First-principles data

formula	system	method	remark	result
gaseous P4⁻	doublet, anion of: tetraphosphorus	ωB97X-D3(BJ)	-	harmonic vibrational frequency of mode 1 of 6 (ascending order) 232 cm-1; harmonic vibrational frequency of mode 2 of 6 (ascending order) 366 cm-1; harmonic vibrational frequency of mode 3 of 6 (ascending order) 447 cm-1; harmonic vibrational frequency of mode 4 of 6 (ascending order) 462 cm-1; harmonic vibrational frequency of mode 5 of 6 (ascending order) 500 cm-1; harmonic vibrational frequency of mode 6 of 6 (ascending order) 635 cm-1
charge-compensated Mg-doped tetragonal HfO2 (P42/nmc) with Mg on 3.12% of cation sites and vacancies on 1.56% of O sites	in-plane lattice fixed to the polar phase's (111) plane at +1% biaxial strain, most stable orientation of this phase, one Hf31MgO63 special quasirandom structure	r2SCAN+rVV10	not checked against measurements; the tetragonal cell is distorted, and is tetragonal only on average	min(apc, bpc, cpc) 5.055 angstrom; length of the middle pseudocubic axis 5.082 angstrom; longest edge of the pseudocubic cell 5.178 angstrom